DFT results

compound	system	method	remark	result
gaseous OsO2F2	name: difluorodioxoosmium	ωB97X-D3(BJ)	-	centre-to-ligand Os–O distance 1.665 Å; centre-to-ligand Os–F distance 1.871 Å; F-Os-F bond angle 79 degrees; ∠F–Os–O 112 degrees; O-Os-O bond angle 121 degrees
gaseous Os(OH)2⁺	doublet, cation of: dihydroxoosmium	ωB97X-D3(BJ)	a ground state's spin is unsure	centre-to-ligand Os–O distance 1.738 Å; O-Os-O bond angle 168 degrees
gaseous OsO2F	name: fluorodioxoosmium	ωB97X-D3(BJ)	-	centre-to-ligand Os–O distance 1.668 Å; distance between the osmium and fluorine atoms 1.853 Å; ∠F–Os–O 119 degrees; O-Os-O bond angle 123 degrees
gaseous OsO2Cl2⁻	doublet, anion of: dichlorodioxoosmium	ωB97X-D3(BJ)	-	centre-to-ligand Os–O distance 1.723 Å; centre-to-ligand Os–Cl distance 2.305 Å; Cl-Os-Cl bond angle 87 degrees; ∠Cl–Os–O 113 degrees; O-Os-O bond angle 115 degrees